r2SCAN with semicore states gives an In atom (bonded to 5 O at 2.10 to 2.21 Å) (the higher in coupling of 2 such) in non-crystalline In–Ga–Zn oxide with [In]:[Ga]:[Zn] = 10:1:1 (defect-free, melt-quenched sample 7) (remark: such values missed their lab check, which had only other elements; a learned potential made the glass) a nuclear quadrupole interaction constant C_Q(¹¹⁵In) of 303 MHz.
DD-PBE0 on HSE06 geometries predicts that the (Nb_{Zr}–Si_{Zr}) defect complex in monoclinic ZrO2 (P2_1/c) (q = -1, S = 1, approximate C1 symmetry) has a N↑ − N↓ summed over all Nb atoms of 1.48 electrons, a N↑ − N↓ summed over all O atoms of 0.39 electrons, a N↑ − N↓ summed over all Si atoms of 0.01 electrons and a N↑ − N↓ summed over all Zr atoms of 0.12 electrons.
PBEsol on HSE06 geometries gives Ru_{i} in corundum (Al2O3) (charge +1, spin 1/2, about Ci symmetry, nucleus: O with 4 Al at 1.89 to 2.13 Å and 1 Ru at 2.08 Å, 2.08 Å from the atom with the most spin, mean of 4 alike) a ¹⁷O isotropic hyperfine coupling constant of -4.64 MHz, an anisotropic ¹⁷O hyperfine coupling constant b (A∥ = a + 2b) of -1.61 MHz and a Voronoi spin population of the atom of 0.006 electrons.
TASK on r2SCAN geometries predicts that Si3Ge (P-4m2) with P on 0.521% of the Si sites (1.9×10²⁰ cm⁻³) (ordered alloy, periodic array of neutral dopants, site beside 4 Si, at the undoped r2SCAN lattice, site symmetry -42m, no spin-orbit coupling) (remark: the same calculation in HSE06 missed its lab check; another form is close in energy, and other methods may prefer it) has an optical effective mass along the c axis (undoped host, rigid bands, same electron concentration) of 0.290 mₑ and a basal-plane (⊥ c) electron conductivity mass of the pristine host under equivalent rigid-band n-type doping of 0.611 mₑ.
HSE06 on r2SCAN geometries predicts that an In atom (bonded to 6 O; 3.76 Å from the defect) at an O vacancy (charge 0; the missing O was bonded to 2 In and 1 Ga; nearest metals In at 1.6 Å, Ga at 1.6 Å, In at 2.3 Å, In at 3.2 Å and Ga at 3.5 Å) in non-crystalline In-Ga oxide of metal composition In:Ga = 3:1 (remark: such values missed their lab check, which had only other elements; a learned potential made the glass) has a nuclear quadrupole interaction constant C_Q(¹¹⁵In) of -147 MHz.
PBE0-D3(BJ)//ωB97X-D3(BJ) predicts that the gas-phase dissociation BMe2(NiPr2) → BMe2 + NiPr2 (remark: not checked against measurements) has a BDE at 0 K of 4.90 eV.
DD-PBE0 on HSE06 geometries predicts that interstitial W in zinc-blende GaAs (F-43m) (charge +3, spin 3/2, about Td symmetry, nucleus: As with 4 Ga at 2.37 to 2.47 Å, 5.06 Å from the atom with the most spin, mean of 4 alike) (remark: the isotropic part lacks core polarization) has a ⁷⁵As isotropic hfcc of 8.08 MHz and an axial component T of the As-75 hyperfine tensor (A∥ = a_iso + 2T) of 2.60 MHz.
r2SCAN with half a core hole gives an O atom (neighbours Ga at 1.85 Å (which has 4 O), Ga at 1.92 Å (4 O), Ga at 2.01 Å (5 O), Zn at 2.22 Å (4 O); 2.58 Å from the defect) at an O vacancy (charge +2; the missing O was bonded to 1 Ga and 3 Zn; nearest metals Ga at 2.1 Å, Zn at 2.2 Å, Zn at 2.2 Å, Zn at 2.2 Å and Ga at 3.0 Å) in non-crystalline Ga-Zn oxide of metal composition Ga:Zn = 1:1 (remark: such values missed their lab check; a learned potential made the glass; includes a lasting rearrangement of the glass) an O K-edge NEXAFS onset shift referenced to the same atom without the defect of 0.15 eV and a change in oxygen K-edge X-ray absorption centroid energy from that of the same atom without the defect of -0.59 eV.
RPBE predicts that adsorbed CO on bare Ru(10-10) (molecular adsorption, coverage 1.09 nm⁻²) (remark: the same calculation in r2SCAN+rVV10 missed its lab check) has an adsorption energy, defined as E(adsorbate/surface) − E(surface) − E(free adsorbate) of -1.81 eV.
harmonic transition-state theory on RPBE//rev-vdW-DF2 predicts that the dissociation of adsorbed SiH2I2 into adsorbed SiH2I and I on Br-covered, Si-terminated tetragonal MoSi2(112) (6.5 Br nm⁻²) (surface cell area 1.24 nm²) (remark: the layer has a lower arrangement that the search missed; the barrier may be too high, as the path starts above the reactants' lowest state; the surface itself rearranges; the layer rearranges into a higher form than its reference, and a lower one may exist) has a log10(sr) at 300 °C, with sr the reactive sticking coefficient without blocking by the layer of -36.0.
r2SCAN+rVV10 predicts that N/Mo(211) with 1.0 N atoms nm⁻² adsorbed on the originally clean surface (0.97 nm² surface cell) (remark: from a provisional projection; r2SCAN+rVV10's magnetism here may be an artefact) has a mean ICOHP for N-Mo pairs where the added N binds to 3 Mo of -5.32 eV and a mean N-Mo bond order (ICOBI) for added N bonded to 3 Mo of 0.81.
r2SCAN on r2SCAN+rVV10 geometries gives a C atom (in C4CrO4; bonded to O and Cr, and to Rh of the surface; C-O 1.17 Å, C-Cr 2.02 Å, C-surface Rh 2.03 Å) of reacted Cr(CO)6 (split into C4CrO4 (on Rh) and 2 × CO (on Rh)) on clean Rh(111) (adsorption density 1.01 nm⁻²) (remark: other products may be lower) a ground-state partial charge on C from Bader analysis of 0.76 e, a final-state partial charge on C from Bader analysis, including the charge of the core hole of 0.12 e and an adsorbate Bader electron gain in the core-hole state (overstates charge transfer) of 1.07.
ωB97X-D3(BJ) gives the transition state of the gas-phase abstraction Rh(C2H4)2(acac) + NH2 → Rh(CH3C(O)CHC(CH2)O)(C2H4)2 + NH3 (doublet path; acac: acetylacetonate) a magnitude of the imaginary vibrational frequency of 1778 cm-1, a Hirshfeld group charge Q of the atoms originating from the first reactant of 0.03 e and a net spin population on the first reactant fragment of 0.43.
r2SCAN+rVV10 predicts that the etch step *Ti + *OH + HF(g) → *Ti-F + H2O(g) (HF turning OH into H2O) on hydroxylated anatase-phase TiO2(001) at a terminal OH density of 4.7 nm⁻² (1.28 nm² surface cell) (remark: not checked against measurements) has a pre-reaction adsorption energy, negative for a bound state of -0.75 eV, an E_rxn at the best site found, isolated reactants to isolated products of -0.47 eV and a ΔE_rxn (separated reactants → adsorbed products, before desorption) of -0.45 eV.
DD-r2SCAN + one-dimensional multiphonon theory with HSE06 coupling gives Sb on In's site in zinc-blende InP (F-43m) (net spin 0 μB at charge +2 and 1 μB at charge +1) (remark: other routes probably dominate; depends on where the coupling is taken; such values missed their lab check badly, and real capture can be far faster) a direct multiphonon-emission cross section for valence-band hole capture at room temperature, q = +1 of 1.8e-21 cm².
PBE0-D3(BJ)/SMD//B3LYP-D4 gives the reaction of SiF3-H with aqueous H3O⁺ that breaks the Si-H bond by acid hydrolysis (with 3 extra explicit water molecules and 1 M etchant, via an associative route) (remark: this method missed its lab check; the change with temperature is unreliable; probably too high, as the hydronium must stay beside the bond) a log10(k_Eyring/s⁻¹) per bond at 80 °C with 1 mol/L etchant of -4.5 and a log10(k_Eyring/s⁻¹) per bond at 160 °C with 1 mol/L etchant of -3.1.